Simulation summary

We ran r2SCAN+rVV10 on a capacitor at V = 0 (film: wurtzite Al₀.₆₇Sc₀.₃₃N (0001), both electrodes: TiN (111) with Ti termination) (8 cation planes thick, ordered alloy with zigzag chains of the rarer cation, rock-salt TiN strained to fit the film, abrupt single-domain model, with 1/3 N removed and 1/3 O added for each outermost cation at its top interface, polarized toward the top interface, at the interface that the polarization points toward) (remark: not checked against measurements; the electrode is strained by up to 5.6%) and found that its greatest out-of-plane protrusion of the film's O atoms past its interfacial cation layer is -0.69 Å.